{"formula": "indium aluminum phosphide (InAlP2)", "sg": "P-4m2", "case": "substitutional ruthenium on the indium site", "xc": "HSE06", "nearest-neighbour distance dNN of Ru (neighbour: P), charge +1 [Å]": 2.29, "off-centre displacement of the Ru atom at charge +1 [Å]": 0.02, "nearest-neighbour distance dNN of Ru (neighbour: P), charge 0 [Å]": 2.31, "off-centre displacement of the Ru atom at charge 0 [Å]": 0.02, "nearest-neighbour distance dNN of Ru (neighbour: P), charge -1 [Å]": 2.31, "off-centre displacement of the Ru atom at charge -1 [Å]": 0.01}